{"compound": "Nb₂LiSe₄", "space_group": "P3̄m1", "method": "r²SCAN+D4", "sliding energy barrier [meV/Å²]": 1.98, "interlayer slip barrier (harder-to-shear interface if there are two) [meV/Å²]": 1.98}
{"compound": "Zn₂P₂S₆", "space_group": "C2/m", "method": "r²SCAN+rVV10", "sliding energy barrier [meV/Å²]": 1.16, "interlayer slip barrier (harder-to-shear interface if there are two) [meV/Å²]": 1.16}